First-principles data

Crystal	System	Theory	Remark	⁷¹Ga quadrupole coupling C_Q (eQV_zz/h) [MHz]
non-crystalline InGaZnO₄	Ga atom (bonded to 4 O; 3.55 Å from the defect) at an O vacancy holding one H (charge +1; as H on metal; the missing O was bonded to 2 In, 1 Ga and 1 Zn; nearest metals Ga at 1.7 Å, In at 2.4 Å, Zn at 2.6 Å, In at 2.8 Å and Zn at 3.2 Å)	LAK on r2SCAN geometries	such values missed their lab check; a learned potential made the glass	12.6